Relaxed structures from a DFT study of these cases:
- a 2-atom Mo cluster on bare Si0.5Ge0.5(100), with buckled dimers (p(2×2))
- a single Mo adatom on bare Si0.5Ge0.5(100), with buckled dimers (p(2×2))
- a 3-atom Mo cluster on bare Si0.5Ge0.5(100), with buckled dimers (p(2×2))
- a 4-atom Mo cluster on bare Si0.5Ge0.5(100), with buckled dimers (p(2×2))
- a 5-atom Mo cluster on bare Si0.5Ge0.5(100), with buckled dimers (p(2×2))
- a 6-atom Mo cluster on bare Si0.5Ge0.5(100), with buckled dimers (p(2×2))

They can include metastable forms and reference structures, such as a clean host or a free molecule. Learned potentials proposed many of the starting structures, and made any amorphous part.

A slab (Ge28H16Mo3Si28), relaxed in r2SCAN+rVV10 with the first 32 atoms held:
75
Lattice="11.0667 0 0 0 11.0667 0 0 0 28" pbc="T T F"
H 3.598 0.842 2.015
H 9.121 0.841 2.006
H 4.704 1.916 2.021
H 10.257 1.954 2.036
H 0.807 3.582 2.037
H 6.372 3.599 2.017
H 1.93 4.685 2.029
H 7.483 4.721 2.046
H 9.133 6.326 2.044
H 3.584 6.371 2
H 4.724 7.488 2.036
H 10.237 7.505 2.044
H 0.831 9.102 2.049
H 6.342 9.119 2.042
H 1.928 10.234 2.017
H 7.467 10.225 2.018
Ge 2.767 0 2.959
Ge 8.3 0 2.959
Si 0 2.767 2.959
Ge 5.533 2.767 2.959
Ge 2.767 5.533 2.959
Si 8.3 5.533 2.959
Si 0 8.3 2.959
Si 5.533 8.3 2.959
Si 1.383 1.383 4.343
Ge 6.917 1.383 4.343
Si 4.15 4.15 4.343
Ge 9.683 4.15 4.343
Si 1.383 6.917 4.343
Si 6.917 6.917 4.343
Ge 4.15 9.683 4.343
Ge 9.683 9.683 4.343
Si 5.524 0.023 5.707
Si 2.715 2.817 5.667
Si 0.053 5.546 5.735
Ge 5.545 5.53 5.704
Ge 2.749 8.254 5.728
Si 8.255 8.32 5.705
Ge 0.004 0.02 5.782
Ge 8.38 2.668 5.78
Ge 4.107 1.432 7.009
Si 6.928 4.073 6.978
Ge 9.745 7.026 7.035
Si 1.375 4.126 7.134
Si 1.449 9.694 7.07
Ge 6.897 9.737 7.124
Ge 4.155 6.904 7.182
Si 9.712 1.322 7.29
Si 8.295 5.49 8.152
Si 2.765 0.038 8.389
Ge 5.496 2.859 8.411
Si 5.485 8.39 8.508
Si 0.078 2.71 8.562
Ge 2.802 5.436 8.606
Ge 8.362 10.932 8.737
Ge 0.12 8.7 8.794
Si 6.931 6.827 9.459
Ge 9.659 4.218 9.762
Mo 9.611 6.907 9.769
Si 1.443 1.288 9.888
Ge 6.811 1.413 9.89
Si 3.998 9.686 9.855
Ge 1.413 6.87 10.007
Ge 4.242 4.088 10.116
Si 9.197 9.358 10.527
Si 0.33 10.357 10.609
Si 4.695 0.67 10.662
Si 6.186 5.335 11.136
Ge 7.685 3.219 11.309
Ge 2.189 8.85 11.323
Si 0.086 5.501 11.4
Ge 3.086 2.261 11.529
Mo 7.711 7.414 11.698
Mo 8.762 5.32 11.959
Ge 10.153 7.607 12.345

A slab (Ge28H16Mo6Si28), relaxed in r2SCAN+rVV10 with the first 32 atoms held:
78
Lattice="11.0667 0 0 0 11.0667 0 0 0 28" pbc="T T F"
H 3.598 0.842 2.015
H 9.121 0.841 2.006
H 4.704 1.916 2.021
H 10.257 1.954 2.036
H 0.807 3.582 2.037
H 6.372 3.599 2.017
H 1.93 4.685 2.029
H 7.483 4.721 2.046
H 9.133 6.326 2.044
H 3.584 6.371 2
H 4.724 7.488 2.036
H 10.237 7.505 2.044
H 0.831 9.102 2.049
H 6.342 9.119 2.042
H 1.928 10.234 2.017
H 7.467 10.225 2.018
Ge 2.767 0 2.959
Ge 8.3 0 2.959
Si 0 2.767 2.959
Ge 5.533 2.767 2.959
Ge 2.767 5.533 2.959
Si 8.3 5.533 2.959
Si 0 8.3 2.959
Si 5.533 8.3 2.959
Si 1.383 1.383 4.343
Ge 6.917 1.383 4.343
Si 4.15 4.15 4.343
Ge 9.683 4.15 4.343
Si 1.383 6.917 4.343
Si 6.917 6.917 4.343
Ge 4.15 9.683 4.343
Ge 9.683 9.683 4.343
Si 5.574 11.028 5.65
Si 2.771 2.808 5.714
Si 0.126 5.475 5.695
Ge 5.5 5.512 5.741
Si 8.318 8.263 5.673
Ge 10.977 0.095 5.81
Ge 8.316 2.768 5.787
Ge 2.625 8.378 5.751
Ge 4.157 1.294 6.956
Ge 9.71 6.805 6.953
Ge 7.126 9.841 7.05
Si 6.828 4.066 7.109
Ge 3.915 6.829 7.131
Si 1.481 4.191 7.209
Si 1.238 9.737 7.167
Si 9.658 1.493 7.332
Si 5.508 8.385 7.971
Si 8.348 5.367 8.262
Si 2.72 0.002 8.381
Ge 5.788 2.337 8.45
Ge 10.878 8.295 8.465
Si 0.181 2.808 8.613
Ge 7.773 0.782 8.842
Ge 2.646 5.623 8.983
Si 7.05 6.932 9.357
Si 4.164 9.732 9.654
Si 1.794 1.52 9.926
Ge 9.786 4.297 9.901
Mo 6.73 9.5 9.855
Mo 4.707 7.077 9.96
Si 9.174 8.991 9.998
Ge 1.074 7.197 10.264
Ge 4.255 2.319 10.48
Ge 5.229 4.621 10.688
Mo 9.034 0.212 11.027
Si 9.897 6.521 11.009
Si 0.486 10.885 11.116
Si 5.305 0.156 11.206
Ge 8.597 2.676 11.454
Ge 2.217 9.075 11.505
Mo 7.713 7.502 11.603
Ge 7.421 4.853 11.802
Mo 4.803 8.684 11.847
Mo 7.303 10.17 12.252
Si 5.385 6.432 12.459
Ge 9.599 9.112 12.596
